DFT results

| compound | case | method | remark | result |
|---|---|---|---|---|
| reaction Ti(N(CH3)2)2* → Ti(CH3NCH2)(N(CH3)2)* + H* on Si/Ti-terminated Ti5Si3(0001) | - | rev-vdW-DF2 | this method missed its lab check; the program warned about an electronic state | activation energy from the adsorbed reactant 0.02 eV |
| reaction CoCp(CO)2* → CoCp(CO)* + CO* on Co/Si-terminated CoSi(100) precovered with 14.1 Si per nm² | A = 1.56 nm² | optB88-vdW//rev-vdW-DF2 | the same calculation in rev-vdW-DF2 missed its lab check on clean surfaces' barriers; the surface itself rearranges; only an estimate, as no saddle converged | activation energy from the adsorbed reactant 0.09 eV; transition-state level on the energy profile, with the gas-phase reactant as zero -1.32 eV; ETS(covered) − ETS(clean), both relative to the gas phase 0.60 eV |
| reaction Mo(CH2CHCH2)Cp(CO)2* → Mo(CH2CHCH2)(CO)2* + (Cp)* on Mo(321) precovered with 6.6 CO per nm² | A = 1.67 nm² | optB88-vdW//rev-vdW-DF2 | the same calculation in rev-vdW-DF2 missed its lab check on clean surfaces' barriers; an adsorbate's ring lies on the surface, and has nearly left its metal; the barrier may be far too high, as the path may not begin at the reactant's lowest pose; the path may rise further; only an estimate, as no saddle converged | activation energy from the adsorbed reactant 2.97 eV |
| the reaction Ni(CH2CHCH2)(CH2CHCH)* → Ni(CH2CHCH2)* + CH2CHCH* on Al-terminated Ni2Al3(10-11) | - | r²SCAN+rVV10//rev-vdW-DF2 | the same calculation in rev-vdW-DF2 missed its lab check; the saddle has no imaginary mode on a rigid slab; the barrier may be far too high, as the path may not begin at the reactant's lowest pose | activation energy from the adsorbed reactant 0.48 eV |
| SiH3CH3(a) → SiH2CH3(a) + H(a) on Si-terminated NbSi2(10-12) predosed to a coverage of 16.3 F atoms/nm² | A = 1.53 nm² | RPBE//rev-vdW-DF2 | the surface itself rearranges; it may split as it lands; the layer has a lower arrangement that the search missed; the layer rearranges into a higher form than its reference, and a lower one may exist; may include a further rebuilding of the surface; the reactant is unbound in this method, so this means little | activation energy from the adsorbed reactant 2.18 eV |
| reaction Zr(MeCp)(CH3)* → Zr(MeCp)* + CH3* on Al-terminated D023-ZrAl3(110) | - | r²SCAN+rVV10//rev-vdW-DF2 | the same calculation in rev-vdW-DF2 missed its lab check | activation energy from the adsorbed reactant 0.63 eV |
| reaction AlH3(N(CH3)3)* → AlH3* + N(CH3)3* on Ir(111) precovered with 3.1 acac per nm² | 1.61 nm² cell, acac: acetylacetonate | RPBE//rev-vdW-DF2 | a bond is so stretched that an adsorbate may be little more than its pieces; the layer rearranges into a higher form than its reference, and a lower one may exist; an adsorbed state may be short-lived; it may split as it lands; the layer has a lower arrangement that the search missed; the barrier may be far too high, as the path may not begin at the reactant's lowest pose; the search may have missed a lower arrangement of the layer; only an estimate, as no saddle converged | activation energy from the adsorbed reactant 0.49 eV |
| elementary step CH2CH* → CH2C* + H* at the Al/Ru-terminated (110) surface of RuAl | - | r²SCAN+rVV10//rev-vdW-DF2 | the same calculation in rev-vdW-DF2 missed its lab check; the slab's lower magnetic state isn't used | activation energy from the adsorbed reactant 0.35 eV |
| reaction Rh(cod)(Cp)* → Rh(cyclo[CH2CH2CHCHCH2CHCHCH])(Cp)* + H* on Rh(211) precovered with 1.1 (Cp) per nm² | 1.78 nm² cell, cod: 1,5-cyclooctadiene | rev-vdW-DF2 | this method missed its lab check on clean surfaces' barriers; an adsorbate's ring lies on the surface, and has nearly left its metal | activation energy from the adsorbed reactant 0.69 eV |
| reaction Hf(N(CH3)2)2(NH2)(Cp)* → Hf(N(CH3)2)2(Cp)* + NH2* on Hf/N-terminated HfN(100) | - | optB88-vdW//rev-vdW-DF2 | the same calculation in rev-vdW-DF2 missed its lab check | activation energy from the adsorbed reactant 0.86 eV |
| reaction Ru(dmpd)2* → Ru(CH3C(CH)CHC(CH2)CH3)(dmpd)* + H* on Ru(0001) | dmpd: 2,4-dimethylpentadienyl | rev-vdW-DF2 | this method missed its lab check | activation energy from the adsorbed reactant 0.23 eV; transition-state level on the energy profile, with the gas-phase reactant as zero -1.23 eV |
| loss of one O atom from adsorbed CH3C(O)CHC(CH2)O to the surface, forming CH3CCHC(CH2)O* and O*, on Al-terminated NiAl(100) | - | optB88-vdW//rev-vdW-DF2 | the same calculation in rev-vdW-DF2 missed its lab check | activation energy from the adsorbed reactant 0.43 eV |